Crystal & System & Method & Remark & Ta 4f7/2 BE (vs. E$_F$, one-point calibration to experiment) [eV] & Ta 4f7/2 CLS relative to the substrate component [eV] & Initial-state term of ΔE$_B$(Ta 4f7/2) relative to the substrate line [eV] & ΔBE_final(Ta 4f7/2) vs. substrate peak [eV] \\
\hline
bare Ta(110) & surface Ta atom (bonded to H and 10 Ta, and to C and Si of the adsorbate; 0.2 Å above the adsorbate-free surface's top heavy atom) beside the adsorbed product of the step SiHMe3 → SiMe3* + H*, coverage 0.81 per nm² & r2SCAN ΔSCF on r2SCAN+rVV10 geometries & its lab check passed, but had no case like this; the product may have lower forms & 22.10 & 0.54 & 0.64 & -0.10 \\